Computed values

Calculations on Fe2Co2Pd (I4mm) (+0.75% biaxial strain in the (100) plane) with PET-OMat-S (machine-learned potential) yield a volume per atom of 12.4 Å^3/atom.